r2SCAN gives Fe₃CoAl₄ in I4/mmm (remark: the magnetic order is undecided) a net spin moment of 0.41 μB/atom.

r²SCAN+U gives TiNb₂O₄ in Cm a net spin moment of 0.02 μB/atom.

r²SCAN+rVV10 predicts that Hf₃BN₅ in Pnma has a net spin moment of 0.00 μB/atom.

r²SCAN+U predicts that Li₄Ni₂Fe₃CrO₁₀ in P-1 (remark: the magnetic order is undecided) has a net spin moment of 1.10 μB/atom.

r2SCAN predicts that Mn₄AlSnGe in P6/mmm has a net spin moment of 0.00 μB/atom.

r²SCAN+rVV10 predicts that Mg₂Si₂Te₅S in P2 has a net spin moment of 0.00 μB/atom.

r²SCAN+rVV10 gives Ni₂Cr₂Se₅ in C2/c a net spin moment of 0.00 μB/atom.

r2SCAN gives ZrMo2O5 in C2/m (remark: the magnetic order is undecided) a net spin moment of 0.07 μB/atom.

r2SCAN gives CaAg₄O₃ in P1 (remark: the magnetic order is undecided) a net spin moment of 0.01 μB/atom.

r2SCAN gives RaSnWO₆ in P2₁/m a net spin moment of 0.00 μB/atom.

r2SCAN gives BaZnSb₂ in I4/mmm a net spin moment of 0.00 μB/atom.

r2SCAN predicts that Mg₅B₂ in Pmmm has a net spin moment of 0.00 μB/atom.

r²SCAN+rVV10 predicts that Cu₃CdSbS₅ in Pm has a net spin moment of 0.00 μB/atom.

r2SCAN predicts that CaMn2Au4 in I4/mmm has a net spin moment of 0.00 μB/atom.

r2SCAN predicts that Fe₇Al₂₇N₃₄ in C222 has a net spin moment of 0.00 μB/atom.

r2SCAN predicts that Fe₃Co₂Al₃ in R3m has a net spin moment of 0.00 μB/atom.

r2SCAN predicts that Mn2Fe2Rh2AlB2 in Cmmm has a net spin moment of 1.26 μB/atom.

r²SCAN+U gives Fe₂CrO₆ in R3m a net spin moment of 0.00 μB/atom.

r2SCAN gives YTiNb in P2₁/m a net spin moment of 0.02 μB/atom.

r2SCAN predicts that K5GeO3(NH)(NH2) in P-1 has a net spin moment of 0.00 μB/atom.

r²SCAN+rVV10 gives FeTa₃N₆ in Ia-3 a net spin moment of 0.00 μB/atom.

r²SCAN+rVV10 predicts that CuTiTeO5 in Pmma has a net spin moment of 0.00 μB/atom.

r²SCAN+rVV10 predicts that NiTi₂Te₅ in Cmcm has a net spin moment of 0.00 μB/atom.

r2SCAN gives Ge₂C in P-1 a net spin moment of 0.00 μB/atom.